First-principles data

| Formula | System | Functional | Remark | Quadrupole coupling C_Q of ¹⁷O [MHz] | Field-gradient asymmetry η |
|---|---|---|---|---|---|
| non-crystalline InGaZnO4 | O atom (bonded to 1 In and 2 Ga; 2.92 Å from the defect) at an O vacancy holding one H (charge +1; as H on metal; the missing O was bonded to 1 In and 3 Zn; nearest metals Zn at 1.8 Å, Zn at 2.0 Å, In at 2.2 Å, Zn at 2.6 Å and Ga at 3.3 Å) | DFT-r2SCAN | such values missed their lab check; a learned potential made the glass | 4.95 | 0.24 |